Computed values

compound  symmetry  functional  remark  energy of mixing from Zr3TaC and Ge3TaC in the Pm-3m structure [meV/atom]
Zr₅GeTa₂C₂  I4/mmm  HISS  doubtful: the cell and its end members may not have kept one structure  -76.37
Zr₃Ge₃Ta₂C₂  Fmmm  r2SCAN+SOC  doubtful: the cell and its end members may not have kept one structure  -130.1